First-principles data

Crystal & Symmetry & Functional & net magnetization [μB/atom] \\
\hline
PbGe$_{26}$Te$_{27}$ & #225 & HSEsol & 0.00 \\